DFT results

tetragonal Ir3Ge (space group I4/mcm); r2SCAN; volume per atom: 14 Å^3/atom
β-NaS; PBEsol; highest phonon frequency at q = 0 for the cell used in the calculation: 441.3 cm⁻¹
rhombohedral MgCd3SeTe3 (space group R3m), +3.6% shear strain between [11-20] and [0001]; PBEsol; lowest zone-center optical phonon frequency (negative if imaginary): 22.79 cm⁻¹
rhombohedral ScTaC2 (space group R-3m); PET-OMat-S (machine-learned potential); elastic stiffness c44: 173.4 GPa; Hill-averaged Poisson ratio: 0.202; longitudinal wave velocity of the polycrystalline aggregate: 7.228 km/s; vt (polycrystal): 4.419 km/s; elastic-constant Debye temperature TD: 638.4 K